We ran r2SCAN+D4 on Bi4SiTe7 (space group P-3m1, #164) and found that its ρ is 7.22 g/cm^3 and its E_compound − E_competing phases is 79 meV atom⁻¹.
We ran DFT-r2SCAN on Ta5W3 (space group P4/mmm, #123) and found that its mean atomic volume is 17.1 Å3/atom.
We ran strained cells' stresses (r2SCAN) on AgZnInTe3 (space group C222, #21) (temperature: 900, bands: hse06, carriers: electrons, doping: 19) and found that its longitudinal elastic constant supplied to AMSET is 67 GPa.
We ran DFT-r2SCAN on 6H hexagonal perovskite Ba3Cr2MoO9 and found that its ρ is 6.41 g/cm^3, its E_compound − E_competing phases is -50 meV atom⁻¹ and its cohesive energy Ec is 5.74 eV atom⁻¹.
We ran DFT-HSE06 on CaCN2 (calcium cyanamide) (space group R-3m, #166) and found that its calculated band-gap energy is 4.82 eV.
We ran r2SCAN+D4 on IrBi2 (space group P-1, #2) and found that its ρ is 13.00 g/cm^3, its E_compound − E_competing phases is 48 meV atom⁻¹ and its DOS at EF is 0.16 per eV per atom.
We ran DFT-r2SCAN on SrGd2Se4 (space group I-42d) and found that its magnetization M is 0.00 μB/atom.
When YCrO4F (space group C2/m, #12) is calculated with DFT-r2SCAN, the mean atomic volume is 14.9 Å3/atom.
When Zr6MnTe2 (space group P-62m, #189) (wavelength: 633, thickness: 10) is calculated with r2SCAN, for the best-conducting or the mean polarisation (remark: above a zero of ε1 at 0.94 eV that is too damped to count), the ħω_p of the lowest plasmon (most conductive polarisation or polarisation average) is 17.65 eV.
When the (110) surface of Bi12SiO20 (space group I23) is calculated with DFT-r2SCAN, the ionization energy is 5.56 eV.
When HfSi2 (space group Fddd) is calculated with DFT-r2SCAN, the ρ is 8.12 g/cm^3, the E_compound − E_competing phases is 88 meV atom⁻¹, the cohesive energy Ec is 5.72 eV atom⁻¹ and the DOS at EF is 0.29 per eV per atom. In experiments on HfSi2 (Cmcm), the density is 7.98 g/cm³.
We ran DFT-r2SCAN on SrZn2O3 (space group Cmc21) (temperature: 300) and found that its c-axis lattice thermal conductivity at room temperature from the Boltzmann transport equation with r2SCAN is 5.21 W m-1 K-1.
We ran Boltzmann equation in r2SCAN on ordered Mg0.5Cd0.5O (space group Pna21, #33) (temperature: 300) and found that its r2SCAN BTE lattice thermal conductivity at room temperature, averaged over x, y and z is 11.25 W m-1 K-1, its smallest eigenvalue of the κL tensor at room temperature (r2SCAN-BTE) is 10.23 W m-1 K-1, its max/min LTC anisotropy at room temperature (DFT-r2SCAN + BTE) is 1.17, its r2SCAN average phonon linewidth-to-frequency ratio at room temperature is 1.0 % and its r2SCAN coherence fraction κC/(κP + κC) at room temperature is 1.56 %.
When Chevrel-phase Mo3Te4(2-1-13) surface is calculated with DFT-r2SCAN, the electron work function is 5.20 eV.
We ran r2SCAN, for the best-conducting or the mean polarisation on MnNiP (space group Pnma, #62) (remark: above a zero of ε1 at 0.93 eV that is too damped to count) and found that its ħω_p of the lowest plasmon (most conductive polarisation or polarisation average) is 20.96 eV.
When Mn2GeO6 (space group P-31m, #162) is calculated with DFT-r2SCAN, the compression modulus is 257 GPa.
We ran r2SCAN+rVV10 on the (0001) surface of Na3HgF6 (space group R3) and found that its γ_surf is 0.46 J m⁻².
When Zn3AlRhO6 (space group R3m, #160) is calculated with DFT-r2SCAN, the κph,a (300 K, r2SCAN BTE) is 46.24 W m-1 K-1, the BTE-calculated b-direction phonon thermal conductivity κph at room temperature in r2SCAN is 46.24 W m-1 K-1, the c-axis lattice thermal conductivity at room temperature from the Boltzmann transport equation with r2SCAN is 14.11 W m-1 K-1, the r2SCAN BTE mean free path Λ50 at 50% thermal conductivity accumulation at room temperature is 75.7 nm, the average lattice thermal conductivity κL at room temperature without isotope scattering (Boltzmann transport equation, r2SCAN) is 37.89 W m-1 K-1 and the 4ph scattering rate Γ_4ph normalised by the total rate for heat-carrying modes at room temperature (BTE with r2SCAN force constants) is 7.2 %.
We ran r2SCAN+rVV10 on ZnInAsTe (space group Pmn21, #31) and found that its mean atomic volume is 28.1 Å3/atom.
We ran r2SCAN+rVV10 on La2SeS2(0001) surface (space group P-3m1, #164) and found that its ionization energy is 6.34 eV.
When Hf2AlC MAX phase (space group P63/mmc, #194) is calculated with r2SCAN with the coupling to phonons, the γ (r2SCAN) is 3.17 mJ/(mol K²).
When NiGeO3(10-17) surface (space group R-3, #148) is calculated with r2SCAN+U, the γ_surf is 1.27 J m⁻².
We ran Boltzmann equation in the hybrid HSE06 on Cu2HgSiS4 (space group Pmn21) (temperature: 300) and found that its mean phonon thermal conductivity at room temperature from Boltzmann transport with the HSE06 hybrid functional is 1.80 W m-1 K-1, its mean frequency-normalised phonon linewidth at room temperature from HSE06 Boltzmann transport is 4.44 % and its off-diagonal share of the lattice thermal conductivity at room temperature in an HSE06 BTE calculation is 7.85 %.
When LiAg2AsSe4 (space group I-42m, #121) is calculated with r2SCAN+rVV10, the mean atomic volume is 25.3 Å3/atom.
We ran G0W0@r2SCAN on BaSnS2 (space group P21/c) and found that its electron energy at the onset of rapid impact ionization from G0W0 is 5.85 eV, its calculated G0W0 quasiparticle gap used in the ionisation rate calculation is 2.80 eV, its hole energy at the onset of rapid impact ionization from G₀W₀ is 5.3 eV and its G0W0 electron lifetime at 15 eV above the CBM is 0.51 fs. Experimentally, BaSnS2 (P21/c) has a band gap of 2.4 eV (monoclinic).
We ran Meep, on r2SCAN on Re2N (space group P63/mmc, #194) (gap: HSE06, wavelength: 365, period: 100, width: 30, height: 110) and found that its wire-grid PER at 365 nm is 36.7 dB and its wire-grid transmission for the passed polarisation at 365 nm is 69 %.
We ran r2SCAN's bands fitted to HSE06's (with spin-orbit coupling) on pyrochlore Y2Hf2O7 (space group Fd-3m) and found that its E_CBM − E_VBM of the bands used (HSE06+SOC) is 4.72 eV.
When Pb7Bi4Se13 (space group C2/m) is calculated with r2SCAN+rVV10, the magnetization M is 0.00 μB/atom.
When ferroelectric barium aluminate is calculated with r2SCANh, the ε(0) is 10.7.
We ran DFT-r2SCAN on the (100) face of ThS (thorium monosulfide) (space group Fm-3m, #225) and found that its γ_surf is 0.95 J m⁻².
We ran PBEsol with the coupling to phonons, with spin-orbit coupling on Pt3Te8 (space group R-3, #148) and found that its Sommerfeld coefficient with SOC is 22.46 mJ/(mol K²).
We ran DFT-HSE06 on forsterite (magnesium orthosilicate) (space group Pnma, #62) and found that its BTE-calculated a-axis lattice thermal conductivity κL at room temperature at the HSE06 level is 5.60 W m-1 K-1, its b-axis lattice thermal conductivity at room temperature (HSE06, phonon BTE) is 10.64 W m-1 K-1, its c-axis κl at room temperature obtained by solving the BTE at the HSE06 level is 12.17 W m-1 K-1, its phonon MFP at 50% of cumulative κL at room temperature from the HSE06 Boltzmann transport equation is 25.0 nm, its κL,avg (300 K, isotopically pure, BTE, HSE06) is 9.64 W m-1 K-1 and its four-phonon scattering fraction for heat-carrying phonons at room temperature (BTE, HSE06) is 4.7 %. Experimentally, it has a thermal conductivity of 3.3 W/(m K) (forsterite, ceramic).